Computed values

Task: estimate the r2SCAN result for MgAl2Ge2 (P-3m1).
Answer: calculated band-gap energy 0.00 eV

Task: estimate the PBE result for Pt3CoB4 (Pm).
Answer: calculated band-gap energy 0.00 eV

Q: What does r2SCAN give for ordered Ge0.125Si0.875 (R3m) (at the lattice parameters of PbSi7)?
A: The calculated band-gap energy is 0.83 eV.

Q: What does PBE give for YGaAlN3 (yttrium gallium aluminum nitride) (P1)?
A: The calculated band-gap energy is 2.39 eV.

Task: estimate the SCAN result for a sheet of NbSe2.
Answer: calculated band-gap energy 0.00 eV

Task: estimate the B3LYP result for MgGeTi2O6 (R3).
Answer: calculated band-gap energy 3.10 eV

Task: estimate the PBE0 result for PbTiO3 (Amm2) (-3% biaxial strain in the (100) plane).
Answer: calculated band-gap energy 3.86 eV

Task: estimate the revTPSS result for the Ru-Co compound Ru3Co5 (Pmm2) (+3% (010) biaxial strain).
Answer: calculated band-gap energy 0.00 eV